Simulation summary

a-Ga₂O₃, O atom (bonded to 3 Ga at 1.85 to 1.89 Å), no defects, quench #5 / r²SCAN (remark: such values missed their lab check; a learned potential made the glass) / ¹⁷O C_Q 5.60 MHz / asymmetry parameter η of the electric field gradient tensor 0.25
amorphous InZnO_x (In/Zn = 1/2), O atom (bonded to 1 In and 3 Zn; 2.84 Å from the defect) at interstitial H (charge -1; as H on metal; nearest metals Zn at 1.6 Å, Zn at 1.7 Å, Zn at 3.2 Å, Zn at 3.2 Å and Zn at 3.2 Å) / r²SCAN (remark: such values missed their lab check; a learned potential made the glass; usually not the lowest form at this charge) / ¹⁷O C_Q -2.32 MHz / asymmetry parameter η of the electric field gradient tensor 0.68
amorphous multicomponent oxide with In, Ga and Zn cations in a mole ratio of 2:3:1, O atom (bonded to 2 In, 1 Ga and 1 Zn at 1.89 to 2.24 Å), no defects, quench #4 / r²SCAN (remark: such values missed their lab check; a learned potential made the glass) / ¹⁷O C_Q 2.96 MHz / asymmetry parameter η of the electric field gradient tensor 0.89
amorphous In-Ga oxide (In:Ga = 1:1), O atom (bonded to 1 In and 2 Ga; 3.41 Å from the defect) at interstitial H (charge -1; as H on metal; nearest metals Ga at 1.5 Å, Ga at 2.6 Å, Ga at 2.9 Å, In at 2.9 Å and Ga at 3.0 Å) / r²SCAN (remark: such values missed their lab check; a learned potential made the glass; usually not the lowest form at this charge; includes a lasting rearrangement of the glass) / ¹⁷O C_Q 4.68 MHz / asymmetry parameter η of the electric field gradient tensor 0.49
amorphous InGaO_x (In/Ga = 1/2), O atom (bonded to 3 Ga; 2.72 Å from the defect) at an O vacancy holding two H (charge +2; as one H on metal and a hydroxyl; the missing O was bonded to 3 Ga; nearest metals Ga at 2.0 Å, Ga at 2.1 Å, Ga at 2.3 Å, Ga at 2.8 Å and Ga at 3.1 Å) / LAK on r2SCAN geometries (remark: such values missed their lab check; a learned potential made the glass) / ¹⁷O C_Q 5.17 MHz
amorphous multicomponent oxide with In, Ga and Zn cations in a mole ratio of 1:4:1, O atom (bonded to 1 In and 2 Ga at 1.84 to 2.09 Å), no defects, quench #4 / r²SCAN (remark: such values missed their lab check; a learned potential made the glass) / ¹⁷O C_Q 5.30 MHz / asymmetry parameter η of the electric field gradient tensor 0.64
amorphous InGaO_x (In/Ga = 1/5), O atom (bonded to 3 Ga; 3.04 Å from the defect) at an O vacancy (charge 0; the missing O was bonded to 4 Ga; nearest metals Ga at 1.5 Å, Ga at 2.0 Å, Ga at 2.3 Å, Ga at 2.4 Å and Ga at 3.3 Å) / HSE06 on r2SCAN geometries (remark: such values missed their lab check; a learned potential made the glass) / ¹⁷O C_Q 4.74 MHz
amorphous In-Zn oxide (In:Zn = 2:1), O atom (bonded to 3 In and 1 Zn; 3.76 Å from the defect) at an O vacancy (charge +2; the missing O was bonded to 3 In and 1 Zn; nearest metals Zn at 2.0 Å, In at 2.4 Å, In at 2.5 Å, In at 2.6 Å and In at 3.3 Å) / r²SCAN (remark: such values missed their lab check; a learned potential made the glass) / ¹⁷O C_Q -1.71 MHz / asymmetry parameter η of the electric field gradient tensor 0.64
amorphous multicomponent oxide with In, Ga and Zn cations in a mole ratio of 1:3:2, O atom (bonded to 2 Ga and 1 Zn; 2.82 Å from the defect) at interstitial H (charge -1; as H on metal; nearest metals Ga at 1.8 Å, Zn at 1.8 Å, Zn at 2.8 Å, In at 2.9 Å and Ga at 3.1 Å) / r²SCAN (remark: such values missed their lab check; a learned potential made the glass; usually not the lowest form at this charge) / ¹⁷O C_Q 4.45 MHz / asymmetry parameter η of the electric field gradient tensor 0.30
a-InGaZnO₄, O atom (bonded to 3 In and 1 Zn; 3.64 Å from the defect) at an O vacancy (charge +2; the missing O was bonded to 2 Ga and 1 Zn; nearest metals Zn at 2.1 Å, Ga at 2.4 Å, Zn at 2.9 Å, Ga at 2.9 Å and In at 3.1 Å) / r²SCAN (remark: such values missed their lab check; a learned potential made the glass) / ¹⁷O C_Q -3.16 MHz / asymmetry parameter η of the electric field gradient tensor 0.32
amorphous multicomponent oxide with In, Ga and Zn cations in a mole ratio of 3:2:1, O atom (bonded to 2 In, 1 Ga and 1 Zn at 1.90 to 2.27 Å), no defects, quench #3 / r²SCAN (remark: such values missed their lab check; a learned potential made the glass; the sign means little, as η is near 1) / ¹⁷O C_Q 3.64 MHz / asymmetry parameter η of the electric field gradient tensor 1
amorphous In-Zn oxide (In:Zn = 1:3), O atom (bonded to 4 Zn; 3.74 Å from the defect) at an O vacancy holding one H (charge +1; as H on metal; the missing O was bonded to 1 In and 3 Zn; nearest metals In at 1.8 Å, Zn at 2.1 Å, Zn at 2.2 Å, Zn at 2.2 Å and In at 3.3 Å) / LAK on r2SCAN geometries (remark: such values missed their lab check; a learned potential made the glass; the sign means little, as η is near 1) / ¹⁷O C_Q -1.12 MHz